Calculated properties

LDA predicts that TiPd4 in I4/m (on the lattice of TiCu4) has a mean density of states in a window of roughly ±0.2 eV centred on EF of 0.879 states/eV per atom.

HSE06 predicts that rubidium dibromoiodide (RbIBr₂) in P6₃/mmc, #194 (remark: without LO-TO splitting) has a highest-frequency Γ mode without LO–TO splitting of 207 cm-1.

PET-OMAD-S (machine-learned potential) gives CaMgPd2Ga2 in P-3m1 (remark: without LO-TO splitting) a highest-frequency Γ mode without LO–TO splitting of 264 cm-1.

MACE-MPA-0 (machine-learned potential) predicts that LaBiScAlO₆ in R3, #146 (remark: without LO-TO splitting) has a highest-frequency Γ mode without LO–TO splitting of 665 cm-1.